Computed values

* W2CoIrSi2 [R-3m]: HSE computed bandgap 0.00 eV